{"formula": "cubic Rh", "sg": "No. 225", "case": "under a constant hydrostatic pressure of 4 GPa, in tension along [100], other stresses relaxed, stress and strain counted from the hydrostatic state", "xc": "r²SCAN", "remark": "run without spin, though a magnetic state lies lower at the highest stress", "d(Rh–Rh) (most elongated Rh–Rh bond, tensile strain ε = 0%) [Å]": 2.675, "d(Rh–Rh) (most elongated Rh–Rh bond, tensile strain ε = 1%) [Å]": 2.684, "d(Rh–Rh) (most elongated Rh–Rh bond, tensile strain ε = 2.5%) [Å]": 2.699, "d(Rh–Rh) (most elongated Rh–Rh bond, tensile strain ε = 5%) [Å]": 2.725, "d(Rh–Rh) (most elongated Rh–Rh bond, tensile strain ε = 7.5%) [Å]": 2.752, "d(Rh–Rh) (most elongated Rh–Rh bond, tensile strain ε = 10%) [Å]": 2.780}
{"formula": "atomic F adsorbed on Ru/Si-terminated CsCl-type RuSi(110)", "xc": "rev-vdW-DF2", "minimum bond length from adsorbed-species fluorine to surface silicon [Å]": 1.64}
{"formula": "polar orthorhombic (Pca2_1) HfO2, Gd on 6.25% of cation sites, Si on 3.12% of cation sites, compensating O vacancies on 1.56% of O sites", "case": "stress-free, one quasi-random Hf29Gd2SiO63 cell, uniform polarization reversal with the polar and spacer layers swapping roles", "xc": "PBEsol", "remark": "not checked against measurements; includes an atom's hop to another site", "ΔE(reversed − initial), same dopant site occupancy [meV per formula unit]": 19.8, "Ps = ΔP/2 along the c axis [μC cm⁻²]": 44.6}
{"formula": "gaseous MoF5(NHMe)⁻", "case": "doublet, anion of: pentafluoro(methylamido)molybdenum", "xc": "ωB97X-D3(BJ)", "highest Hirshfeld atomic spin density on any F atom": 0.06, "Hirshfeld spin population on the methylamido ligand": 0.00}